BaMg2S3 (Immm) by r2SCAN+rVV10 => calculated band gap 2.32 eV
Mo2Cr3C2 (C2/m) by DFT (r2SCAN) => formation energy 0.05 eV per atom
Ba7Al10 (R-3m), (0001)-oriented surface by DFT (r2SCAN) => surface energy 0.38 J/m²
Zn16PoO15 (Cm) by B3LYP => density 5.93 g/cm³, energy above competing phases 100 meV/atom
ZrAuAl2 (P4/mmm), (221) surface by DFT (r2SCAN) => work function 4.07 eV
CaMgSiO4 olivine by hybrid DFT (HSE06) => calculated band gap 6.52 eV
KNb6S8 (P-3) by DFT (r2SCAN) => elongation of the equilibrium shape 1.09, flatness of the equilibrium shape 1, share of the equilibrium shape on its main form of face 32 %, mean surface energy of the equilibrium shape 1.005 J/m², formation energy of a 5 nm particle -1.215 eV per atom, sphericity of the equilibrium shape 0.96
Nb16V15O76(SeO4) (Cm) by DFT (r2SCAN) => density 3.25 g/cm³, energy above competing phases 10 meV/atom, cohesive energy 6.24 eV/atom, states at Fermi level 0.10 per eV per atom
Ti2PbC MAX phase by r2SCAN+rVV10 => formation energy -0.71 eV per atom
Ni5Se8 (F-43m), (111)-oriented surface, spin-restricted by r2SCAN+rVV10 => surface energy 0.68 J/m²
lakargiite (CaZrO3) by r2SCAN+rVV10 => density 4.65 g/cm³, cohesive energy 7.00 eV/atom [experiment: density = 4.621 g/cm³ (perovskite type, X-ray cell volume)]
Ag2HgSnTe2Se2 (C2) by hybrid DFT (HSE06) => calculated least direct gap 0.45 eV, calculated band gap with spin-orbit coupling 0.28 eV
Ca2Ga2GeO7 (Cmm2) by hybrid DFT (HSE06) => calculated band gap 4.68 eV
Sc2OsSn (P4/mmm) by r2SCAN+rVV10 (remark: with spin-orbit coupling) => energy above competing phases 60 meV/atom
CoGe2 (Cmce), (311)-oriented surface, spin-restricted by DFT (r2SCAN) => surface energy 1.22 J/m²
GaGe6Te8 (R-3) by r2SCAN+rVV10 => barrier to sliding 10.40 meV/Å², barrier to sliding, at the harder gap if there are two 10.40 meV/Å²
Ca3SnSe4 (P4/mmm) by hybrid DFT (HSE06) => calculated least direct gap 0.65 eV
SrGeO3 (Pm-3m), (210)-oriented surface by DFT (r2SCAN) => surface energy 1.11 J/m²
Mg15CdB144N16 (R3m) by DFT (r2SCAN) => net magnetic moment 0.00 μB per atom
SnNbO4 (Cm) by hybrid DFT (HSE06) => formation energy -2.15 eV per atom
Cd2Zn (Fm-3m) by hybrid DFT (HSE06) => calculated band gap 0.00 eV
C54 TiGe2 (Fddd), (111)-oriented surface by DFT (r2SCAN) => surface energy 1.26 J/m²
HfVN2 (P6_3/mmc) by DFT (r2SCAN) (remark: the magnetic order is undecided) => largest atomic moment 1.62 μB, magnetisation 0.00 T
Hg7CdZn24S32 (Cm) by r2SCANh => calculated band gap 2.46 eV
NiPSe3 (C2/m) by r2SCAN+rVV10 => exfoliation energy 18.1 meV/Å², exfoliation energy without the dispersion term 3.38 meV/Å²
Cd2Ge2AsP3 (C2) by the study of doping limits (r2SCAN, against HSE06's band edges) => n-type doping limit below the conduction-band bottom -0.10 eV, p-type doping limit above the valence-band top -0.09 eV
TiTaN2 (P4/mmm) by DFT (r2SCAN) => share of the equilibrium shape on {001} 31.2 %
AuCd-type MoPt by r2SCAN+rVV10 => density 16.12 g/cm³, energy above competing phases -59 meV/atom, cohesive energy 6.42 eV/atom, states at Fermi level 0.68 per eV per atom [experiment: MoPt (phase not stated): density = 15.7 g/cm³ (approximate)]
WRh3 (P6_3/mmc), (20-21)-oriented surface by DFT (r2SCAN) => surface energy 2.82 J/m²
Ga2SeS (Pnma) by hybrid DFT (HSE06) => calculated band gap 2.12 eV
Ba2V3O9 (P2_1), (001)-oriented surface by DFT (r2SCAN) => ionization potential 4.73 eV
YZrN2 (R-3m) by DFT (r2SCAN) (remark: metallic, and in good metals electrons carry most of the heat) => electronic thermal conductivity by Wiedemann Franz at 300 K 53.00 W/(m K), Debye mean of the sound speeds 5.38 km/s, highest sound speed in any direction 8.26 km/s, lowest sound speed in any direction 4.70 km/s, acoustic impedance of a polycrystal 52.8 MRayl, least lattice thermal conductivity at 300 K by Cahill's model 1.35 W/(m K)